## Rb3K2CuAsP (R3m)
HISS results
volume: 32 Å^3/atom